P_Ge in the vicinity of the GeO2/Ge(001) interface, in the germanium, 3.6 Å away from interface 1 / r2SCAN (remark: one site in one model; shallow levels aren't counted) / stable charge state throughout the Ge band gap: 1 e
interstitial H near the interface of HfO2 on Ge(001), 0.4 Å into the Ge from interface 2, the lower (001) face of Ge against HfO2, bonded to 1 O at charge +1, bonded to 1 O at charge -1 / HSE06 (remark: one site in one model; shallow levels aren't counted; its depth differs with its charge) / stable charge state throughout the Ge band gap: 1 e